DFT results

ZnInGaO₄ (IGZO) (space group R3m), gold incorporated on the indium sublattice, ordered supercell, charge state 0, 1E+20 defects/cc, isotropic average
functional: HSE06 (partly with r²SCAN force constants) + T-matrix and Boltzmann transport
remark: the same calculation in r2SCAN missed its lab check; the real, disordered material conducts heat much less well
phononic thermal conductivity kph at 200 K: 34.0 W/mK
phononic thermal conductivity kph at 400 K: 15.3 W/mK
phononic thermal conductivity kph at 600 K: 9.91 W/mK